Crystal  Space group  System  Theory  Remark  Result
the gas-phase reaction Ba(dmap)2 → Ba(dmap) + dmap  -  dmap: 1-dimethylamino-2-propoxo  PBE0-D3(BJ)  not checked against measurements  reaction enthalpy for bond cleavage at 298 K 406.1 kJ/mol; ΔrS(298 K, 1 bar) 217 J/(mol K)
the reaction Co(tmeda)Cl2* + AlI2* → Co(tmeda)Cl* + AlClI2* on Al/Co-terminated CoAl(110)  -  tmeda: tetramethylethylenediamine  harmonic transition-state theory on RPBE//rev-vdW-DF2  an adsorbate has partly split; the barrier may be far too high, as the path may not begin at the reactant's lowest pose; further bonds break past the saddle  log10 of the reverse reaction rate per site in s⁻¹ at unit coverages and 300 °C -6.8
diamond cubic Si  Fd-3m  B on Si's site next to interstitial C, charge 0, C2v symmetry, local vibrational mode: the 4th highest of 4  r2SCAN  -  ω_harm 528 cm-1; ω_harm (¹²C → ¹³C at the defect's C) 525 cm-1; harmonic local-mode frequency with boron-10 substituted for the defect's boron-11 atom 533 cm-1
pair of neutral Ar and Ba atoms in vacuum  -  lowest state found, referenced to the free atoms  scalar-relativistic LDA  not checked against measurements  interatomic potential at 1.2 Å 89.08 eV; interatomic potential at 1.3 Å 62.79 eV; interatomic potential at 1.4 Å 44.98 eV; interatomic potential at 1.5 Å 31.96 eV; interatomic potential at 1.6 Å 22.72 eV; interatomic potential at 1.8 Å 11.51 eV
amorphous InGaZnO4 with 6.9 OH per nm²  -  Cl atom (bonded to Mo) of intact adsorbed MoO2Cl2, coverage 0.86 per nm²  r2SCAN ΔSCF on r2SCAN+rVV10 geometries  not checked against measurements; one small patch, and a learned potential made the glass; the surface is metastable, as it has a lower form; partly dissociated, with a bond stretched by over 18%; at best metastable, as a reacted form is lower; a bond of the surface opens  Cl 2p3/2 binding energy minus that of Cl bonded to Mo in gaseous MoO₂Cl₂ -3.06 eV; Cl 2p3/2 initial-state shift vs. Mo-bound Cl in MoO₂Cl₂(g) -1.83 eV; final-state effect on the Cl 2p3/2 core-electron binding energy shift from Cl bonded to Mo in gaseous MoO₂Cl₂ -1.23 eV
monoclinic ordered Hf₀.₅Zr₀.₅O₂  #7  interstitial K (Kᵢ), chemically ordered alloy, most stable configuration on the diffusion path  PBEsol  a rival form or path lies close; not checked against measurements  relaxation volume (charge state +1, electron reservoir at the VBM) 17.6 Å3; relaxation volume of the defect with charge +1, electron chemical potential at the CBM 19.9 Å3
isolated Ru adatom on Cu(111) with 25% Ge in the top layer  -  -  r2SCAN+rVV10  not checked against measurements; functionals disagree on its spin; the added element's arrangement is assumed  lowest hopping diffusion barrier 0.294 eV; exchange-mechanism migration barrier of the adatom at the surface 0.369 eV
cleavage of the TiF₃(OH₂)–F bond in gas-phase TiF₄(OH₂)  -  -  r2SCAN-D4//ωB97X-D3(BJ)  not checked against measurements  energy required to break the bond at T = 0 K 5.90 eV
Al,Ge-codoped polar orthorhombic (Pca2_1) ZrO₂ with Al on 12.5% and Ge on 6.25% of the cation sites and compensating vacancies on 3.12% of the O sites  -  zero pressure, one Zr₂₆Al₄Ge₂O₆₂ SQS  HSE06  not checked against measurements; the polar phase is strongly distorted; uncertain, as one strain is very soft  Hill bulk modulus, BH 130 GPa; shear modulus (Voigt–Reuss–Hill average) 58 GPa
hexagonal La₂O₃  #164  O vacancy (V_O), charge +1, spin 1/2, on the O site with 6 La at a mean 2.73 Å, about D3d symmetry, nucleus: O with 4 La at 2.37 to 2.40 Å, 2.4 Å from the atom with the most spin, mean of 6 alike  HSE06  -  oxygen-17 hyperfine interaction tensor eigenvalue closest to zero -0.80 MHz; ¹⁷O principal hyperfine coupling constant (middle by magnitude) -1.01 MHz; largest-magnitude principal value of the ¹⁷O hyperfine tensor -1.73 MHz; core-polarisation term of the isotropic ¹⁷O HFCC 0.19 MHz
β-phase Si₃N₄ (0001) surface with areal densities of 6.0 NH₂/nm² and 6.0 NH/nm²  -  band of the symmetric N-H stretch of weakly hydrogen-bonded NH2 bonded to Si (2 modes per cell) at the reacting site after the step N-MoF5* + N2H4 → N-MoF4(NHNH2)* + HF (earlier: MoF6 binds at N-H and loses F as HF; one surface proton had also moved), slab model with a cell area of 1.5 nm²  r2SCAN+rVV10  such values missed their lab check in r2SCAN+rVV10; the product may have lower forms  intensity-weighted harmonic frequency ΣI_iω_i/ΣI_i 3500 cm-1; ω_harm (D in place of H) 2530 cm-1
amorphous 2:1:2 indium-gallium-zinc oxide  -  In atom (bonded to 6 O; 3.59 Å from the defect) at an O vacancy holding two H (charge 0; as two H on metals; the missing O was bonded to 3 In and 1 Ga; nearest metals Ga at 1.9 Å, In at 2.3 Å, In at 2.6 Å, In at 2.6 Å and Ga at 3.3 Å)  r2SCAN  not checked against measurements; a learned potential made the glass; with the core hole its sign may differ  initial-state chemical shift of the In 1s binding energy from its mean in the defect-free film -0.56 eV; In 1s binding energy shift without final-state effects, relative to the same atom in the absence of the defect -0.01 eV
ZnS  F-43m  intrinsic stacking fault on (111), with 10×10²⁰ free holes per cm³  PBEsol on r2SCAN geometries  not checked against measurements  fault energy per unit area 13.9 mJ/m²
4H-SiC  P63mc  F on C's site next to a vacancy of Si, 4H polytype, charge +1, spin 1, on the hexagonal site of Si and the quasi-cubic site of C, about Cs symmetry, nucleus: C with 3 Si at 1.83 Å, with the most spin, mean of 3 alike  PBEsol on HSE06 geometries  -  isotropic ¹³C hyperfine coupling constant 54.8 MHz; axial component b of the carbon-13 hyperfine tensor (A∥ = a + 2b) 20.4 MHz; integrated spin magnetization in the atom's Voronoi volume 0.482 electrons
aqueous cleavage of the Al-O bond of Al(OH)2(H2O)-OSi(OH)3 (a cluster model of a silicate of Al) by acid hydrolysis with H3O⁺  -  with 3 extra water molecules treated explicitly, 1 mol L⁻¹ etchant, via hydrolysis  LC-ωPBE-D3(BJ)/SMD//B3LYP-D4  this method missed its lab check; the metal has fewer neighbors than in many solids, so may react far more easily than its film; the metal may hold too few waters; ωB97M-V's barriers on metals are below measured ones; forms with a further bridge, which can be much lower, were left out  activation free energy at 25 °C (largest rise from the reactants or any earlier minimum) 37.7 kJ/mol; log₁₀(k_TST/s⁻¹) per bond (25 °C, [etchant] = 1 M) 6.2
GaN  -  defect pair of a Fe substitutional on Ga and a N vacancy (Fe_Ga–V_N), charge 0, spin 2, about Cs symmetry, nucleus: Ga with 4 N at 1.92 to 1.96 Å, 3.16 Å from the atom with the most spin, mean of 4 alike  HSE06  the isotropic part lacks core polarization  ⁶⁹Ga isotropic hyperfine coupling 9.31 MHz; axial hyperfine coupling constant b of ⁶⁹Ga (with A∥ = a + 2b) 0.83 MHz